amorphous InGaZnO4 with a low mass density of 4.75 g cm⁻³, In atom (with a share of the trapped electrons; neighbours O at 2.17 and 2.26 Å; nearest metal Zn at 3.33 Å; 3.12 Å from the defect) at interstitial H (charge -1; as a hydroxyl; nearest metals Ga at 2.5 Å, Zn at 2.7 Å, In at 2.8 Å, In at 3.1 Å and In at 3.1 Å)
functional: r2SCAN
remark: such values missed their lab check, which had only other elements; a learned potential made the glass; metals trap two of the electrons, and in HSE06 such forms are almost never as stable as charge +1; includes a lasting rearrangement of the glass; the sign means little, as η is near 1
¹¹⁵In NQCC (C_Q): -324 MHz
quadrupolar asymmetry: 0.96

a-In–Ga–Zn–O with cation ratio In:Ga:Zn = 3:1:2, In atom (bonded to 6 O at 2.09 to 2.32 Å), sample 7, generated by quenching, no defect introduced
functional: r2SCAN
remark: such values missed their lab check, which had only other elements; a learned potential made the glass
¹¹⁵In NQCC (C_Q): 233 MHz
quadrupolar asymmetry: 0.47

In2O3 with an amorphous structure, In atom (bonded to 6 O; 3.54 Å from the defect) at interstitial H (charge +1; as a hydroxyl; nearest metals In at 2.6 Å, In at 2.6 Å, In at 2.6 Å, In at 3.1 Å and In at 3.5 Å)
functional: LAK on r2SCAN geometries
remark: such values missed their lab check, which had only other elements; a learned potential made the glass
¹¹⁵In NQCC (C_Q): 135 MHz

amorphous In-Ga-Zn oxide (In:Ga:Zn = 4:2:3), In atom (neighbours O at 2.05, 2.05, 2.06 and 2.16 Å; nearest metal Zn at 3.24 Å; 3.5 Å from the defect) at an O vacancy (charge +2; the missing O was bonded to 2 In, 1 Ga and 1 Zn; nearest metals Zn at 2.0 Å, In at 2.2 Å, Ga at 2.3 Å, In at 2.6 Å and Zn at 3.1 Å)
functional: LAK on r2SCAN geometries
remark: such values missed their lab check, which had only other elements; a learned potential made the glass; the sign means little, as η is near 1
¹¹⁵In NQCC (C_Q): -196 MHz
quadrupolar asymmetry: 0.93

amorphous In-Ga-Zn oxide (In:Ga:Zn = 10:1:1), In atom (bonded to 7 O at 2.17 to 2.45 Å), defect-free, quenched sample 2
functional: LAK on r2SCAN geometries
remark: such values missed their lab check, which had only other elements; a learned potential made the glass
¹¹⁵In NQCC (C_Q): 201 MHz

a-In–Ga–Zn–O with cation ratio In:Ga:Zn = 5:1:3, In atom (bonded to 6 O; 2.79 Å from the defect) at interstitial H (charge +1; as a hydroxyl; nearest metals Zn at 2.6 Å, In at 2.8 Å, Zn at 2.8 Å, In at 2.9 Å and Ga at 3.0 Å)
functional: r2SCAN
remark: such values missed their lab check, which had only other elements; a learned potential made the glass; includes a lasting rearrangement of the glass
¹¹⁵In NQCC (C_Q): 250 MHz
quadrupolar asymmetry: 0.35

In-Ga-O in the amorphous phase (In:Ga at. ratio 3:1), In atom (bonded to 6 O; 3.19 Å from the defect) at an O vacancy holding one H (charge -1; as H on metal; the missing O was bonded to 1 In and 2 Ga; nearest metals Ga at 1.7 Å, Ga at 1.9 Å, In at 2.0 Å, In at 3.2 Å and Ga at 3.2 Å)
functional: LAK on r2SCAN geometries
remark: such values missed their lab check, which had only other elements; a learned potential made the glass; it may ionize in a larger cell; metals trap two of the electrons, and in HSE06 such forms are almost never as stable as charge +1
¹¹⁵In NQCC (C_Q): -278 MHz

a-In–Ga–Zn–O with cation ratio In:Ga:Zn = 2:1:1, In atom (bonded to 5 O; to 6 O without the defect; 2.28 Å from the defect) at an O vacancy (charge +2; the missing O was bonded to 1 In, 1 Ga and 1 Zn; nearest metals Ga at 2.1 Å, Zn at 2.1 Å, In at 2.3 Å, In at 3.7 Å and In at 3.8 Å)
functional: LAK on r2SCAN geometries
remark: such values missed their lab check, which had only other elements; a learned potential made the glass
¹¹⁵In NQCC (C_Q): 328 MHz